Computed values

| compound | symmetry | functional | result |
|---|---|---|---|
| orthorhombic La<sub>5</sub>SnBi<sub>2</sub> | Pbam | r2SCAN+rVV10 | La–Sn nearest-neighbor distance 3.11 Å; La–Bi nearest-neighbor distance 3.38 Å |
| tetragonal Sr<sub>3</sub>SnSe<sub>4</sub> | P4/mmm | r2SCAN+rVV10 shifted to the HSE06 gap | refractive index for 589 nm light polarised normal to the c axis 3.77; refractive index at 589 nm for light polarized along c 2.78 |
| hexagonal Nb<sub>3</sub>Mn<sub>3</sub>Ge<sub>2</sub>Si | P-62m | r2SCAN meta-GGA | modulus of the manganese nuclear quadrupole coupling e²Qq/h 11.2 MHz; maximum manganese nuclear quadrupole resonance (NQR) frequency 3.15 MHz; electric field gradient V<sub>zz</sub> at Ge -0.54 ×10²¹ V/m²; η of the EFG at Ge 0.98; modulus of the germanium nuclear quadrupole coupling e²Qq/h 2.54 MHz; maximum germanium nuclear quadrupole resonance (NQR) frequency 0.388 MHz |
| tetragonal Ti<sub>2</sub>Ni<sub>2</sub>Ag | P4/mbm | r2SCAN meta-GGA | imaginary part of the interband dielectric function at 0.5 eV 62; imaginary part of the interband dielectric function at 0.75 eV 49; imaginary part of the interband dielectric function at 1 eV 33; imaginary part of the interband dielectric function at 1.25 eV 21; imaginary part of the interband dielectric function at 1.5 eV 23; imaginary part of the interband dielectric function at 2 eV 24 |
| La2TiPt4Ga3 | P-4m2 | r2SCAN meta-GGA | per-atom electron population of the occupied Pt(5d) states 8.9; occupied Pt 5d band centre relative to E<sub>F</sub> -3.73 eV; per-atom electron population of the occupied Ga(4s) states 1.2; occupied Ga 4s band centre relative to E<sub>F</sub> -6.94 eV; per-atom electron population of the occupied Ga(4p) states 2.2; occupied Ga 4p band centre relative to E<sub>F</sub> -3.18 eV |
| rhombohedral Ta<sub>6</sub>V<sub>7</sub> | R-3m | r2SCAN meta-GGA | (ρλ)_max (worst transport axis) 21.0 ×10⁻¹⁶ Ω m² |
| cubic AgAuBi | F-43m | r2SCAN meta-GGA | unscreened plasma frequency 5.94 eV; root-mean-square Fermi velocity 10.0 ×10⁵ m/s; ρλ 14.2 ×10⁻¹⁶ Ω m² |
| monoclinic ScTi<sub>4</sub>Se<sub>8</sub> | C2 | r2SCAN meta-GGA | mean Bader atomic volume of scandium 10.8 Å³; mean Bader atomic volume of titanium 10.1 Å³; mean Bader atomic volume of selenium 29.7 Å³ |
| Yb2MgReO6 | P21/c | r2SCAN meta-GGA | magnetisation μ<sub>0M</sub> 0.10 T; spin polarization of the density of states at the Fermi level 100 % |
| trigonal FeTi<sub>3</sub>S<sub>6</sub> | P-31c | r2SCAN meta-GGA | G-modulus 43.1 GPa; Young's modulus E 108 GPa; Poisson ratio 0.25; mass density 3.61 g cm⁻³; bulk modulus 71.9 GPa; universal elastic anisotropy index 0.33 |
| tetragonal Ni<sub>15</sub>CuZn<sub>4</sub> | P4/mmm | r2SCAN meta-GGA | g(E<sub>F</sub>) 0.69 per eV per atom |
| cubic CuNbF<sub>6</sub> | Fm-3m | r2SCAN + SOC | spin splitting of the valence band 0.00 meV; linear spin-splitting coefficient for holes 0.00 eV Å; conduction-band split-off energy 0.13 eV; spin splitting Δ<sub>CB</sub> 0.00 meV; conduction-band spin-splitting constant α 0.00 eV Å |
| trigonal TaMoGaC | P-3m1 | r2SCAN meta-GGA | 5d-projected local density of states at the Fermi level per eV per tantalum atom 0.62; 4d-projected local density of states at the Fermi level per eV per molybdenum atom 0.72; 4s-projected local density of states at the Fermi level per eV per gallium atom 0.072; 4p-projected local density of states at the Fermi level per eV per gallium atom 0.15; 2p-projected local density of states at the Fermi level per eV per carbon atom 0.11 |
| tetragonal CsNa<sub>2</sub>Pb<sub>2</sub>Br<sub>7</sub> | I4/mmm | r2SCAN+rVV10 | density-of-states mass of conduction electrons 0.65 m0; N<sub>c</sub> at 300 K 1.3e+19 per cm³; ΔE to next CB 0.00 eV; effective hole mass 0.32 m0; hole DOS mass m<sub>dh</sub> 0.81 m0; effective density of states in the valence band at 300 K 1.8e+19 per cm³ |
| triclinic C<sub>36</sub>H<sub>28</sub>Fe<sub>3</sub>N<sub>10</sub>S<sub>2</sub> | P-1 | r2SCAN+rVV10 | energy above hull (E<sub>hull</sub>) 266 meV per atom; atomisation energy per atom 5.15 eV atom⁻¹; mass density 1.72 g cm⁻³ |
| monoclinic Ca<sub>3</sub>AuGa<sub>3</sub> | C2/m | r2SCAN meta-GGA | imaginary part of the interband dielectric function at 0.5 eV 59; imaginary part of the interband dielectric function at 0.75 eV 37; imaginary part of the interband dielectric function at 1 eV 25; imaginary part of the interband dielectric function at 1.25 eV 20; imaginary part of the interband dielectric function at 1.5 eV 20; imaginary part of the interband dielectric function at 2 eV 15 |
| monoclinic Li<sub>3</sub>Mg<sub>2</sub>WO<sub>6</sub> | C2/m | r2SCAN+U | energy above hull (E<sub>hull</sub>) 48 meV per atom; mass density 5.18 g cm⁻³ |
| rhombohedral Ca<sub>3</sub>RhO<sub>6</sub> | R-3 | r2SCAN meta-GGA | m<sub>h</sub> (∥ ab) 6.9 m0; hole effective mass along c 6.7 m0 |
| orthorhombic BaBiP | Cmcm | r2SCAN+rVV10 | closest P–P contact distance 2.37 Å; closest Bi–Bi contact distance 3.13 Å; Ba–P nearest-neighbor distance 3.31 Å |
| Ce<sub>2</sub>Ti<sub>2</sub>O<sub>7</sub> pyrochlore | - | r2SCAN+U | E<sub>f</sub> -3.6 eV atom⁻¹ |
| triclinic SrCu(SeO<sub>4</sub>)<sub>2</sub> | P-1 | r2SCAN+U | modulus of the copper nuclear quadrupole coupling e²Qq/h 123 MHz; maximum copper nuclear quadrupole resonance (NQR) frequency 61.4 MHz; electric field gradient V<sub>zz</sub> at Se 2.38 ×10²¹ V/m²; η of the EFG at Se 0.89 |
| tetragonal Ti<sub>2</sub>PdSi<sub>2</sub> | P4/mbm | r2SCAN meta-GGA | C11 302 GPa; C12 107 GPa; C13 117 GPa; C33 231 GPa; C44 126 GPa; C66 111 GPa |
| trigonal Rb<sub>3</sub>HCl<sub>2</sub> | P-3m1 | r2SCAN+rVV10 | mean Bader atomic volume of rubidium 30.1 Å³; mean Bader atomic volume of hydrogen 23.4 Å³; mean Bader atomic volume of chlorine 39.3 Å³ |
| trigonal HfTi<sub>4</sub>Se<sub>10</sub> | P-3m1 | r2SCAN+rVV10 | L* 69; CIE 1976 a* coordinate 3; b* value 14; chroma (C*<sub>ab</sub>) 14 |